DFT results

Crystal, Symmetry, System, Method, Remark, Result
alpha-quartz SiO2, P3221, "P on Si's site next to P on Si's site, net spin 1 μB at charge -1 and 0 μB at charge -2, in a metastable form at charge -2", HSE06, one charge is never the lowest (negative U); it has rearranged away from the named sites; one vibration describes it poorly; such values missed their lab check, "dimensionless Huang–Rhys coupling constant S for the defect relaxing in charge state -1 from its charge -2 geometry 94; effective phonon energy ħΩ in charge state -1, along the -1/-2 configuration coordinate 21 meV; dimensionless Huang–Rhys coupling constant S for the defect relaxing in charge state -2 from its charge -1 geometry 75; effective phonon energy ħΩ in charge state -2, along the -1/-2 configuration coordinate 30 meV; emission linewidth at 0 K for hole capture by the -2 charge state 0.54 eV"
bixbyite In2O3, Ia-3, "Mg on In's site next to a vacancy of In, on the In site with 6 O neighbours at a mean 2.18 Å and the In site with 6 O neighbours at a mean 2.19 Å, net spin 2 μB at charge 0 and 1 μB at charge -1", HISS, one vibration describes it poorly; such values missed their lab check, "dimensionless Huang–Rhys coupling constant S for the defect relaxing in charge state 0 from its charge -1 geometry 55; effective phonon energy ħΩ in charge state 0, along the 0/-1 configuration coordinate 25 meV; dimensionless Huang–Rhys coupling constant S for the defect relaxing in charge state -1 from its charge 0 geometry 63; effective phonon energy ħΩ in charge state -1, along the 0/-1 configuration coordinate 30 meV"
hexagonal La2O3, P-3m1, "vanadium (V, which isn't a vacancy) on La's site, net spin 2 μB at charge 0 and 3 μB at charge -1", HSE06, one vibration describes it poorly; such values missed their lab check, "dimensionless Huang–Rhys coupling constant S for the defect relaxing in charge state 0 from its charge -1 geometry 41; effective phonon energy ħΩ in charge state 0, along the 0/-1 configuration coordinate 51 meV; effective phonon energy ħΩ in charge state -1, along the 0/-1 configuration coordinate 19 meV"
monoclinic Ga2O3, -, "V_O–Ti_Ga complex, with the Ga site 6-coordinated by O (⟨d⟩ = 2.00 Å) and the O site 4-coordinated by Ga (⟨d⟩ = 2.01 Å), net spin moment 1 μ_B at q = +2, 0 μ_B at q = +1, q = +1 metastable", HISS, one charge is never the lowest (negative U); it has rearranged away from the named sites; the pair isn't bound at some charges; one vibration describes it poorly; such values missed their lab check, "dimensionless Huang–Rhys coupling constant S for the defect relaxing in charge state +2 from its charge +1 geometry 59; effective phonon energy ħΩ in charge state +2, along the +2/+1 configuration coordinate 30 meV; effective phonon energy ħΩ in charge state +1, along the +2/+1 configuration coordinate 27 meV"
zinc-blende ZnS, "F-43m, #216", "N_S, total spin moment of 1 μB in the 0 charge state and 0 μB in the -1 charge state", HISS, one vibration describes it poorly; from an extrapolated curve; such values missed their lab check, dimensionless Huang–Rhys coupling constant S for the defect relaxing in charge state 0 from its charge -1 geometry 61
beta-Si3N4, -, "O_i–P_Si complex, total magnetization (μB): 1 for q = -2, 0 for q = -3, metastable minimum for q = -3", DD-r²SCAN, one charge is never the lowest (negative U); one vibration describes it poorly; such values missed their lab check, "dimensionless Huang–Rhys coupling constant S for the defect relaxing in charge state -2 from its charge -3 geometry 59; effective phonon energy ħΩ in charge state -2, along the -2/-3 configuration coordinate 31 meV; dimensionless Huang–Rhys coupling constant S for the defect relaxing in charge state -3 from its charge -2 geometry 38; effective phonon energy ħΩ in charge state -3, along the -2/-3 configuration coordinate 56 meV; emission linewidth at 0 K for hole capture by the -3 charge state 0.56 eV"
monoclinic HfO2, -, "H_i–Ca_Hf complex, total magnetization (μB): 0 for q = +1, 1 for q = 0, metastable minimum for q = 0", HISS, one charge is never the lowest (negative U); one vibration describes it poorly; from an extrapolated curve; such values missed their lab check, dimensionless Huang–Rhys coupling constant S for the defect relaxing in charge state +1 from its charge 0 geometry 44
BN, F-43m, "interstitial B, net spin 1 μB at charge +2 and 0 μB at charge +1", r2SCAN, one charge is never the lowest (negative U); one vibration describes it poorly; such values missed their lab check, "dimensionless Huang–Rhys coupling constant S for the defect relaxing in charge state +2 from its charge +1 geometry 12; effective phonon energy ħΩ in charge state +2, along the +2/+1 configuration coordinate 87 meV; dimensionless Huang–Rhys coupling constant S for the defect relaxing in charge state +1 from its charge +2 geometry 28; effective phonon energy ħΩ in charge state +1, along the +2/+1 configuration coordinate 91 meV"
w-AlN, -, "V_N–B_Al complex, total spin moment of 1 μB in the 0 charge state and 0 μB in the -1 charge state", r2SCAN, a lower electronic state was found; one vibration describes it poorly; such values missed their lab check, "dimensionless Huang–Rhys coupling constant S for the defect relaxing in charge state 0 from its charge -1 geometry 25; effective phonon energy ħΩ in charge state 0, along the 0/-1 configuration coordinate 68 meV; dimensionless Huang–Rhys coupling constant S for the defect relaxing in charge state -1 from its charge 0 geometry 24; effective phonon energy ħΩ in charge state -1, along the 0/-1 configuration coordinate 50 meV; emission linewidth at 0 K for hole capture by the -1 charge state 0.49 eV"
C-type Sc2O3, -, "H_i, total spin moment of 0 μB in the +1 charge state and 1 μB in the 0 charge state", r2SCAN, one charge is never the lowest (negative U); one vibration describes it poorly; from an extrapolated curve; such values missed their lab check, dimensionless Huang–Rhys coupling constant S for the defect relaxing in charge state 0 from its charge +1 geometry 46
ZnTe, "F-43m, #216", "Sb_Zn, total spin moment of 0 μB in the +1 charge state and 1 μB in the 0 charge state", HSE06, one vibration describes it poorly; such values missed their lab check, "dimensionless Huang–Rhys coupling constant S for the defect relaxing in charge state +1 from its charge 0 geometry 71; effective phonon energy ħΩ in charge state +1, along the +1/0 configuration coordinate 9 meV; dimensionless Huang–Rhys coupling constant S for the defect relaxing in charge state 0 from its charge +1 geometry 120; effective phonon energy ħΩ in charge state 0, along the +1/0 configuration coordinate 6 meV"
wurtzite GaN, P63mc, "Li on Ga's site next to interstitial F, net spin 0 μB at charge -1 and 1 μB at charge -2", r2SCAN, a lower electronic state was found; one vibration describes it poorly; from an extrapolated curve; such values missed their lab check, dimensionless Huang–Rhys coupling constant S for the defect relaxing in charge state -2 from its charge -1 geometry 91
anatase (TiO2), -, "V_Ti, total magnetization (μB): 0 for q = -2, 1 for q = -3, metastable minimum for q = -2", DD-r²SCAN, one charge is never the lowest (negative U); a lower electronic state was found; one vibration describes it poorly; from an extrapolated curve; such values missed their lab check, dimensionless Huang–Rhys coupling constant S for the defect relaxing in charge state -3 from its charge -2 geometry 110
InGaZnO4, "P2/m, #10", "O_i–O_i complex, ordered-cation model, N↑ − N↓ equivalent to 0 μB at q = 0 and 1 μB at q = -1, q = 0 not in its lowest-energy configuration but a metastable one", HSE06, a lower electronic state was found; it has rearranged away from the named sites; one charge is never the lowest (negative U); the pair isn't bound at some charges; one vibration describes it poorly; such values missed their lab check, "dimensionless Huang–Rhys coupling constant S for the defect relaxing in charge state 0 from its charge -1 geometry 72; effective phonon energy ħΩ in charge state 0, along the 0/-1 configuration coordinate 34 meV; effective phonon energy ħΩ in charge state -1, along the 0/-1 configuration coordinate 36 meV"
zinc-blende Si0.5Ge0.5, "F-43m, #216", "V_Ge–P_Ge complex, ordered alloy, total magnetic moment 1 μB for q = 0 and 0 μB for q = -1", r2SCAN, the same atoms are lower as another defect; it has rearranged away from the named sites; a lower electronic state was found; one vibration describes it poorly; from an extrapolated curve; such values missed their lab check, dimensionless Huang–Rhys coupling constant S for the defect relaxing in charge state 0 from its charge -1 geometry 20
monoclinic ZrO2, "P21/c, #14", "Ni_Zr, total spin moment of 2 μB in the -2 charge state and 1 μB in the -3 charge state", r2SCAN, one vibration describes it poorly; one charge would lose its carrier to a band; from an extrapolated curve; such values missed their lab check, dimensionless Huang–Rhys coupling constant S for the defect relaxing in charge state -3 from its charge -2 geometry 62